Computed values

| Compound | Symmetry | System | Method | Remark | Result |
|---|---|---|---|---|---|
| amorphous Ga-Zn-O with Ga:Zn = 5:1 | - | O atom (neighbours Ga at 1.79 Å (which has 4 O), Ga at 1.93 Å (5 O), Zn at 2.00 Å (4 O)), quenched structure 8, no defects, broadening of 1 eV, energy axis shifted so the ZnO peak matches experiment | r²SCAN with a full core hole | not checked against measurements; a learned potential made the glass | cross section at the 1st of 4 maxima in the O K-edge NEXAFS spectrum 1.20 Mb; peak absorption cross section at the oxygen K edge (2nd peak out of 4) 0.96 Mb; oxygen K-edge X-ray absorption cross section at peak 3 of 4 0.54 Mb; σ_peak (O K-edge, peak 4 of 4) 0.51 Mb |
| elementary step CH3CH2OH* → CH2CH2OH* + H* on Ru(0001) precovered with 1.9 cyclopentadienyl groups per nm² | - | lateral cell area: 1.59 nm² | harmonic transition-state theory on RPBE//rev-vdW-DF2 | any barrier to entering the layer is left out | log10(s_r) at 300 °C, with s_r the reactive sticking coefficient without blocking by the layer -15.6 |
| HfZrO4 | Pc, #7 | Ti-Al pair (Ti(Hf)–Al(Hf)), polar orthorhombic phase, Hf and Zr in alternate (001) planes, charge 0, spin 1/2, about C1 symmetry, nucleus: O with 1 Al at 2.02 Å, 1 Hf at 2.05 Å, 1 Zr at 2.19 Å and 1 O at 2.26 Å, 2.26 Å from the atom with the most spin | DFT-HSE06 | a lower, rearranged state exists | site-projected net spin of p character (PAW sphere) 0.198 electrons |
| GeSe (amorphous) | - | reaction Ge-Se + CH3OH → Ge-OCH3 + H-Se of one molecule with one Ge-Se bond, for cleavage of one representative 2.4 Å bond between the attacked Ge, bound to 2 Se and 2 Ge, and the leaving Se, bridging 2 Ge at 96° | transition-state theory on r²SCAN+rVV10 | not checked against measurements; a learned potential made the glass; no tunnelling or back reaction | log10 of the attempt frequency in s⁻¹ at 900 °C, including the zero-point energy factor 13.2 |